amorphous In-Ga-Zn oxide (In:Ga:Zn = 1:4:1), O atom (bonded to 2 Ga; to 1 In and 2 Ga without the defect; 3.87 Å from the defect) at interstitial H (charge -1; as a hydroxyl; nearest metals Ga at 2.3 Å, Zn at 2.6 Å, Ga at 2.6 Å, In at 2.8 Å and Zn at 2.9 Å)
functional: DFT-r2SCAN
remark: not checked against measurements; a learned potential made the glass; metals trap two of the electrons, and in HSE06 such forms are almost never as stable as charge +1; includes a lasting rearrangement of the glass; without the cell's charged background, about 0.2 eV higher per unit of positive charge; with the core hole its sign may differ
initial-state O 1s core-level shift (CLS) from the mean O binding energy in the defect-free film: -0.51 eV
initial-state O 1s core-level binding energy shift relative to the same atom in the defect-free structure: -1.39 eV

gas-phase dissociative electron attachment e⁻ + SbMe2(NHtBu) → SbMe(NHtBu) + CH3⁻
functional: B2GP-PLYP-D3(BJ)//ωB97X-D3(BJ)
remark: not checked against measurements
thermochemical reaction threshold ΔE(0 K): 2.42 eV

amorphous In-Ga-Zn oxide (In:Ga:Zn = 1:1:4), O atom (bonded to 3 Zn; 3.49 Å from the defect) at interstitial H (charge -1; as a hydroxyl; nearest metals Zn at 2.3 Å, Zn at 2.5 Å, Zn at 2.5 Å, Zn at 2.6 Å and Ga at 2.9 Å)
functional: HSE06 on r2SCAN geometries
remark: such values missed their lab check; a learned potential made the glass; it may ionize in a larger cell; metals trap two of the electrons, and in HSE06 such forms are almost never as stable as charge +1; includes a lasting rearrangement of the glass
C_Q(¹⁷O): 5.24 MHz

monoclinic ZrO2 in P21/c, niobium-on-zirconium substitution neighboring interstitial oxygen, charge -2, spin 1/2, about C1 symmetry, nucleus: Nb with 8 O at 2.04 to 2.39 Å, part of the defect and with the most spin
functional: PBEsol on HSE06 geometries
remark: transition-metal guests' couplings missed their lab check; the orbital term is left out, and may be large
anisotropic hyperfine constant b of ⁹³Nb (A∥ = a + 2b): 87.3 MHz

ZnO(0001) (wurtzite, hydroxylated, 5.6 bridging OH/nm²), O atom (bonded to C; 3.7 Å above the adsorbate-free surface's top heavy atom; one of 3 alike) of intact adsorbed Mo(CO)6, coverage 0.92 per nm²
functional: PBEsol ΔSCF on r2SCAN+rVV10 geometries
remark: not checked against measurements; the slab has an unscreened polarization field; a bond of the surface opens
core-level O 1s binding-energy shift relative to O bonded to C in gaseous hexacarbonylmolybdenum: -3.52 eV

aqueous cleavage of the Si-Si bond of SiF3-SiH2PH2 (a cluster model of phosphorus-doped silicon) by HF, 3 further explicit waters, etchant at 1 mol/L, an alternative to the lowest path found, associative path
functional: r2SCAN-D4/SMD//B3LYP-D4
remark: this method missed its lab check
effective activation Gibbs energy at 25 °C (maximum rise above the lowest preceding minimum, reactants included): 96.9 kJ mol⁻¹

WSi2 in I4/mmm, interstitial S, under 1 bar of S2, if no compound forms
functional: RPBE on rescaled r2SCAN geometries
remark: not checked against measurements
log10 of the sulfur solubility (atoms per host atom) at 100 °C: -89.2
log10 of the sulfur solubility (atoms per host atom) at 400 °C: -51.8
log10 of the sulfur solubility (atoms per host atom) at 800 °C: -34.4

fluorinated α-Al2O3(1-102), with 8.2 terminal F and 8.2 bridging F per nm², etch step *AlF3 + *O + HF(g) + HF(g) → *AlF3-F + *O-H + HF(g), where F is shared with Al (HF splitting its H-F bond over AlF3 and O, with a second HF as the proton's relay), 1.22 nm² cell
functional: rev-vdW-DF2//r2SCAN+rVV10
remark: not checked against measurements; the surface is metastable, as it has a lower form
reaction energy ΔE = E(separated products) − E(separated reactants): -1.25 eV

zinc-blende InSb, potassium-on-indium substitution
functional: DFT-HSE06
remark: a further charge may be stable; this method missed its lab check
sole stable charge state: 0.00 e

solid Li4Rb4(OtBu)8, molecular crystal, space group P21, 2 formula units per primitive cell
functional: rev-vdW-DF2
closest intermolecular C···H contact: 2.88 Å
shortest nonbonded C...C distance between molecules: 3.73 Å
closest intermolecular Rb···C contact: 3.75 Å

3C-GaP, niobium-on-gallium substitution, net spin 2 μB at charge 0 and 1 μB at charge -1
functional: DD-r2SCAN
remark: the spin is unsure; such values missed their lab check
energy released on relaxing charge state 0 from the equilibrium geometry of charge state -1 to its own: 0.08 eV
Huang–Rhys factor in charge state 0, starting from the geometry of charge state -1: 3.1
ħΩ (charge 0, 0/-1 configuration coordinate): 23 meV
energy released on relaxing charge state -1 from the equilibrium geometry of charge state 0 to its own: 0.08 eV
Huang–Rhys factor in charge state -1, starting from the geometry of charge state 0: 3.0
ħΩ (charge -1, 0/-1 configuration coordinate): 23 meV

Cu in Fm-3m, atomic I adsorbate on the (111)-oriented surface, unreconstructed, with the B step (close-packed, with a triangular microfacet), on the vicinal (332) surface with terraces 11.7 Å wide, one I per 7.6 Å of step, with I at the step, in an fcc hollow, bonded to 2 Cu of the step's edge and 1 Cu of the terrace
functional: DFT-PBEsol
vertical distance above the unrelaxed step edge: 2.08 Å
lateral offset from the unrelaxed step edge toward the lower terrace: -0.49 Å
shortest I-Cu interatomic distance: 2.57 Å

rhombohedral LaAlO3 in R-3c, arsenic in an interstitial position
functional: DFT-r2SCAN
Bader charge on As for defect charge state q = +3: 1.75 e
Bader charge on As for defect charge state q = +1: 0.77 e
Bader charge on As for defect charge state q = -1: -0.57 e

amorphous In-Ga oxide (In:Ga = 2:1), In atom (neighbours O at 2.09, 2.14, 2.17, 2.20 and 2.36 Å; H at 1.95 Å; nearest metal Ga at 3.06 Å; 1.95 Å from the defect) at an O vacancy holding one H (charge +1; as H on metal; the missing O was bonded to 4 In; nearest metals In at 2.2 Å, In at 2.2 Å, In at 2.5 Å, In at 2.6 Å and Ga at 3.6 Å)
functional: LAK on r2SCAN geometries
remark: such values missed their lab check, which had only other elements; a learned potential made the glass
¹¹⁵In quadrupolar coupling constant C_Q: 88 MHz
EFG asymmetry parameter η: 0.50

the aqueous cleavage of the Si-O bond of SiF3-OSiH3 (a cluster model of SiO2) by F⁻, 1 further explicit water, etchant at 1 mol/L, associative path
functional: ωB97M-V/SMD//B3LYP-D4
remark: this method missed its lab check; with so few waters the separated reactants lie too high, so the etchant seems too reactive
Gibbs free energy of association of the separated reactants into the reactant complex at 25 °C: 25.8 kJ mol⁻¹
Gibbs free energy of the first intermediate (adduct) relative to the separated reactants at 25 °C: -50.4 kJ mol⁻¹
free energy of the Si–F bond-forming/H-transfer transition state TS2 at 25 °C relative to the reactants at infinite separation: 14.5 kJ mol⁻¹
Gibbs free energy change from the separated reactants to the second intermediate, an adduct, at 25 °C: -62.2 kJ mol⁻¹
G(TS3, H transfer) − G(isolated reactants) at 25 °C: -0.5 kJ mol⁻¹
Gibbs energy of the third reaction intermediate (adduct) minus the summed Gibbs energies of the individual reactants at 25 °C: -39.6 kJ mol⁻¹

amorphous SiO2 with 4.1 OH per nm², band of the Si-O stretch of OH bonded to Si (mixed with the motion of the slab's own bonds; the lower in wavenumber of 2 such; 4 modes per cell) at the reacting site before the step O-H* + O-Ru(C5H5)* → (O)2Ru* + CpH (earlier: RuCp2 binds at O-H and loses Cp as CpH), 1.5 nm² cell
functional: r2SCAN+rVV10
remark: not checked against measurements; one small patch, and a learned potential made the glass
infrared band strength per cell for out-of-plane polarisation: 90 km/mol

aqueous-phase hydrolysis of the Si-Ge linkage by H3O⁺ in the SiH3-GeH3 cluster representing SiGe, 3 further explicit waters, etchant at 1 mol/L, direct path with no adduct
functional: ωB97M-V/C-PCM//B3LYP-D4
remark: this method missed its lab check; probably too high, as the hydronium must stay beside the bond; ωB97M-V's barriers for Ge and SiGe are far above those from measured etch rates
effective activation Gibbs energy at 25 °C (maximum rise above the lowest preceding minimum, reactants included): 173.0 kJ mol⁻¹
log10 of the Eyring rate constant per bond (s⁻¹) at 25 °C and 1 M etchant: -17.5

CHF3 adsorbed on a free monolayer of WS2, coverage 0.72 per nm², intact
functional: ωB97M-V//r2SCAN+rVV10
remark: not checked against measurements
E_ads (negative for stable adsorption): -0.21 eV

4H-SiC, beryllium-on-carbon substitution, 4H polytype, charge +1, spin 3/2, on the quasi-cubic site of C, about C3v symmetry, nucleus: Be with 4 Si at 2.10 to 2.11 Å, part of the defect and with the most spin
functional: r2SCAN on HSE06 geometries
remark: this charge is never the stable one
isotropic part of the beryllium-9 hyperfine coupling tensor: -6.77 MHz
⁹Be anisotropic hyperfine parameter b (A∥ = a + 2b): -0.08 MHz
e²qQ/h (⁹Be): 0.03 MHz
spin density integrated over the atom's Voronoi cell: 0.958 electrons

heavily phosphorus-doped AlN (P63mc, 2.78% of the nitrogen replaced, 1.3×10²¹ dopant atoms/cm³), periodic array of neutral dopants, at the undoped r2SCAN lattice, no spin-orbit coupling
functional: TASK on r2SCAN geometries
remark: not checked against measurements; the valence band edge is ill-defined
theoretical center of gravity of the in-gap impurity band relative to the valence-band maximum: 0.54 eV
theoretical bottom of the impurity band in the band gap, measured from the valence band maximum: 0.21 eV
theoretical upper edge of the in-gap impurity band relative to the VBM: 0.80 eV
electron filling of the in-gap dopant band: 100 %
P character of the in-gap impurity band: 37 %
combined contribution of the sites adjacent to the P dopant to the in-gap defect band: 13 %

amorphous In-Zn oxide (In:Zn = 1:2), O atom (bonded to 2 In and 1 Zn; 2.68 Å from the defect) at interstitial H (charge -1; as a hydroxyl; nearest metals Zn at 2.4 Å, Zn at 2.4 Å, Zn at 2.4 Å, Zn at 2.4 Å and In at 2.5 Å)
functional: LAK on r2SCAN geometries
remark: such values missed their lab check; a learned potential made the glass; it may ionize in a larger cell; metals trap two of the electrons, and in HSE06 such forms are almost never as stable as charge +1
C_Q(¹⁷O): 4.12 MHz

bare In0.5Ga0.5As(110), etch step *InCl + HCl(g) → *InCl-Cl + H (on 1 As) (HCl splitting its H-Cl bond; once the site has reacted with 1 HCl), 1.46 nm² cell
functional: r2SCAN+rVV10
remark: the alloy is an ordered stand-in; the saddle covers only a later part of the step; so low a frequency is only rough
lower bound on the magnitude of the TS imaginary frequency: 119 cm-1

amorphous InGaZnO4 slab bearing 6.9 OH per square nanometer of surface, band of the rock of CH3 bonded to C (mixed with the C-C stretch of CH3 bonded to C; the 3rd highest in wavenumber of 3 such; 2 modes per cell) at the reacting site before the step O-SiH2(NHtBu)* + H2O → O-SiH2(OH)* + tBuNH2 (earlier: SiH2(NHtBu)2 binds at O-H and loses NHtBu as tBuNH2), 1.2 nm² cell
functional: r2SCAN+rVV10
remark: not checked against measurements; one small patch, and a learned potential made the glass
infrared band strength per cell for out-of-plane polarisation: 0.2 km/mol

transition state for diffusion of N into the Si-terminated hexagonal MoSi2(10-11) surface, the most weakly bound atom of an adsorbed layer of 5.6 N atoms/nm² (4 per cell), with the others left on the surface, between its most stable site up to 2.15 Å deep and that 2.15 to 4.3 Å deep
functional: rev-vdW-DF2
remark: the layer reconstructs the surface, and other reconstructions may be lower
maximum displacement of a substrate atom due to all N atoms in the supercell: 1.25 Å
total host strain energy E_strain from all N atoms in the cell: 4.09 eV

Co interstitial in a-Nb2O5, mean over cells' lowest sites
functional: PBEsol on r2SCAN geometries
remark: not checked against measurements; a learned potential made the glass; an electronic state is unsure
transition level ε(+2/+1) measured from the VBM: 2.19 eV

cleavage of SiHCl3* into SiHCl2* + Cl* on a Mo3Si(110) slab terminated by Si and pre-covered by 3.0 CO per nm², 1.35 nm² cell
functional: RPBE//rev-vdW-DF2
remark: DFT didn't follow the whole path; the clean surface's value is doubtful
ΔETS relative to the clean surface (gas-phase reference for both): 0.21 eV

amorphous In-Ga oxide (In:Ga = 1:5), Ga atom (bonded to 4 O at 1.85 to 1.87 Å), defect-free, quenched sample 3
functional: HSE06 on r2SCAN geometries
remark: such values missed their lab check; a learned potential made the glass
⁷¹Ga quadrupole coupling C_Q (eQV_zz/h): 25.4 MHz

bixbyite In2O3 in Ia-3, nitrogen-on-oxygen substitution neighboring a zinc-on-indium substitution, charge +2, spin 1, on the In site with 6 O at a mean 2.19 Å, about C1 symmetry, nucleus: N with 1 O at 1.26 Å and 1 Zn at 2.21 Å, part of the defect and with the most spin
functional: DFT-HSE06
integrated p spin density inside the atomic PAW sphere: 0.809 electrons

Ni2Si in Pnma, dissolved Bi, rich limits set by the pure elements or spontaneous vacancies, ignoring other compounds
functional: PBEsol on r2SCAN geometries
remark: the same calculation in r2SCAN missed its lab check; this route is in doubt
Q (V_Ni mechanism, equilibrium, Ni-rich, from the most stable site): 5.59 eV
Q (V_Ni mechanism, equilibrium, Si-rich, from the most stable site): 1.84 eV

the reactant complex of the gas-phase protolysis ScBr3 + HN(CH3)2 → Sc(N(CH3)2)Br2 + HBr, singlet
functional: r2SCAN-D4//ωB97X-D3(BJ)
remark: not checked against measurements
ΔH(298 K) relative to separated reactants: -173.8 kJ mol⁻¹

Sb interstitial in a-TiN, relaxed from the largest voids, mean over sites
functional: PBEsol on r2SCAN geometries
remark: not checked against measurements; a learned potential made the glass; the glass settled further at some sites; an estimate, as the glass settled further at some sites
E_sol (ref. bulk Sb): 2.08 eV

Co monomer on Ta(110) with a quarter of the first-layer atoms replaced by Au
functional: DFT-PBEsol
remark: not checked against measurements; the added element's arrangement is assumed
surface migration energy by the hopping mechanism, easiest direction: 0.991 eV
exchange diffusion barrier with a surface atom: 0.829 eV